Simulation summary

Formula & Case & Method & Remark & Result \\
\hline
CrB-type scandium monosilicide & (101) top surface, current in that plane and perpendicular to [10-1], single crystal with fully diffuse surfaces & r2SCAN + a Boltzmann size-effect model & not checked against measurements; its bulk resistivity comes from a calculation that missed its lab check & thin-film resistivity at 295 K and 5 nm thickness 74.4 micro-ohm cm; thin-film resistivity at 295 K and 10 nm thickness 51.4 micro-ohm cm; thin-film resistivity at 295 K and 20 nm thickness 39.9 micro-ohm cm \\
the gas-phase dissociative electron attachment e⁻ + AlMe2(NH3) → AlMe(NH3) + CH3⁻ & - & r2SCAN-D4//ωB97X-D3(BJ) & not checked against measurements & thermochemical onset at 0 K 2.53 eV \\